DFT results

r2SCAN+rVV10 predicts that ZrS2 [R-3m] has a ΔE_hull of 0.0 meV atom⁻¹, a cohesive energy (E_coh) of 5.84 eV atom⁻¹ and a ρ of 3.72 g cm⁻³. In experiments on ZrS2 (C6 (CdI2 type), P-3m1), the density is 3.87 g/cm³ (298 K). In experiments on ZrS2 (P-3m1), the cohesive energy is 5.98 eV per atom (heats of formation). r²SCAN predicts that NaLiZnH4 [Cmcm] has a ΔE_hull of 22 meV atom⁻¹, a cohesive energy (E_coh) of 2.16 eV atom⁻¹ and a ρ of 2.06 g cm⁻³.